crystal; case; theory; remark; bond dissociation energy at 0 K [eV]
ZrFCl₂ → ZrCl₂ + F (gas phase); -; PBE0-D3(BJ)//ωB97X-D3(BJ); not checked against measurements; 6.68
gas-phase dissociation Zn(NMe2) → Zn + NMe2; -; CCSD(T)//ωB97X-D3(BJ); not checked against measurements; 0.52
BF₂Br → BF₂ + Br (gas phase); -; ωB97M-V//ωB97X-D3(BJ); not checked against measurements; 4.41
gas-phase dissociation Ga(iPr)2 → Ga(iPr) + iPr; -; r2SCAN-D4//ωB97X-D3(BJ); not checked against measurements; 1.08
the gas-phase dissociation SnMe3(OMe) → SnMe2(OMe) + CH3; -; r2SCAN-D4//ωB97X-D3(BJ); not checked against measurements; 2.61
HfF₂(NH₂) → HfF(NH₂) + F (gas phase); -; ωB97M-V//ωB97X-D3(BJ); "not checked against measurements; the spin-orbit correction may lower a closed shell slightly too much"; 6.64
the gas-phase dissociation AlCl(NCO) → AlCl + NCO; -; CCSD(T)//ωB97X-D3(BJ); not checked against measurements; 3.14
gas-phase dissociation InMe(NEtMe) → In(NEtMe) + CH3; -; r2SCAN-D4//ωB97X-D3(BJ); not checked against measurements; 0.74
CH₂=NH(g) dissociating to H₂CN(g) and H(g); parent molecule: methanimine; B2GP-PLYP-D3(BJ)//ωB97X-D3(BJ); not checked against measurements; 3.65
C₂H₅Br → CH₃CHBr + H (gas phase); parent molecule: bromoethane; CCSD(T)//ωB97X-D3(BJ); not checked against measurements; 4.18
gas-phase Fe(C₂H₄)(CO)₄ fragmentation yielding Fe(C₂H₄)(CO)₃ and CO; -; ωB97M-V//ωB97X-D3(BJ); "not checked against measurements; the double hybrid and the other functionals disagree; a ground state's spin is unsure"; 1.26
the gas-phase dissociation HfCl3(NCO) → HfCl3 + NCO; -; r2SCAN-D4//ωB97X-D3(BJ); not checked against measurements; 5.37
the gas-phase dissociation PH → P + H; -; PBE0-D3(BJ)//ωB97X-D3(BJ); not checked against measurements; 3.06
gas-phase dissociation Sn(hmds)2 → Sn(hmds) + hmds; hmds: bis(trimethylsilyl)amido; r2SCAN-D4//ωB97X-D3(BJ); not checked against measurements; 3.13
gas-phase dissociation SiMe3(OiPr) → SiMe3 + OiPr; -; B2GP-PLYP-D3(BJ)//ωB97X-D3(BJ); not checked against measurements; 5.12
gas-phase dissociation MeSO3H → SO2(OH) + CH3; parent molecule: methanesulfonic acid; PBE0-D3(BJ)//ωB97X-D3(BJ); not checked against measurements; 3.20
fragmentation of SbH into antimony and hydrogen atoms in the vapor phase; -; ωB97M-V//ωB97X-D3(BJ); not checked against measurements; 2.52
the gas-phase dissociation GaF3(py) → GaF2(py) + F; py: pyridine; PBE0-D3(BJ)//ωB97X-D3(BJ); not checked against measurements; 5.49
gas-phase dissociation Hf(NMe2)2(OH) → Hf(NMe2)2 + OH; -; ωB97M-V//ωB97X-D3(BJ); not checked against measurements; 5.36
MoOCl(OH) → MoO(OH) + Cl (gas phase); -; B2GP-PLYP-D3(BJ)//ωB97X-D3(BJ); not checked against measurements; 4.35
the gas-phase dissociation RuCpCl(CO)2 → RuCl(CO)2 + Cp; -; PBE0-D3(BJ)//ωB97X-D3(BJ); not checked against measurements; 3.33
gas-phase dissociation dmp → (CH3)2NCH2CH2CH + H; parent molecule: 3-dimethylaminopropyl radical; ωB97M-V//ωB97X-D3(BJ); "not checked against measurements; a ground state's spin is unsure"; 4.62
the gas-phase dissociation SbCl2(NHMe) → SbCl(NHMe) + Cl; -; CCSD(T)//ωB97X-D3(BJ); not checked against measurements; 3.50
gas-phase dissociation Ga(MeCp)Me → GaMe + MeCp; -; B2GP-PLYP-D3(BJ)//ωB97X-D3(BJ); not checked against measurements; 1.28
TaHCl₄ → TaHCl₃ + Cl (gas phase); -; B2GP-PLYP-D3(BJ)//ωB97X-D3(BJ); not checked against measurements; 4.05
gas-phase dissociation tBuCOOH → CH3C(CH2)(CH3)C(O)OH + H; parent molecule: pivalic acid; CCSD(T)//ωB97X-D3(BJ); not checked against measurements; 4.34
gas-phase dissociation SiPhF2 → SiF2 + Ph; -; PBE0-D3(BJ)//ωB97X-D3(BJ); not checked against measurements; 2.31
the gas-phase dissociation MoCpH(CO)2 → MoCp(CO)2 + H; -; r2SCAN-D4//ωB97X-D3(BJ); "not checked against measurements; a ground state's spin is unsure"; 2.67
gas-phase dissociation EtOH → OEt + H; parent molecule: ethanol; r2SCAN-D4//ωB97X-D3(BJ); "not checked against measurements; a structure keeps a stray imaginary mode"; 4.12
the gas-phase dissociation BMe3(AsH3) → BMe2(AsH3) + CH3; -; CCSD(T)//ωB97X-D3(BJ); not checked against measurements; 3.99
gas-phase Co(CO)₃(NO) fragmentation yielding Co(CO)₂(NO) and CO; -; r2SCAN-D4//ωB97X-D3(BJ); not checked against measurements; 1.93
gas-phase dissociation SiMeBr → SiBr + CH3; -; PBE0-D3(BJ)//ωB97X-D3(BJ); not checked against measurements; 3.00